Simulation summary

- ordered Sn₀.₅Si₀.₅O₂ (Pmma, no. 51), P = 4.5 GPa: r²SCAN lattice constant a 5.438 Å, lattice constant b 5.616 Å, lattice constant c 8.368 Å, density 2.739 g/cm³, mean distance to the nearest neighbour 1.687 Å, shortest distance from O to its first shell of neighbours 1.590 Å
- Mg₂GaAl₃O₈ (Cm, no. 8), -1.2% axial strain in the [010] direction: GGA-PBEsol lattice constant a 16.89 Å, lattice constant b 3.076 Å, lattice constant c 5.433 Å, density 3.870 g/cm³, mean distance to the nearest neighbour 1.903 Å, shortest distance from O to its first shell of neighbours 1.756 Å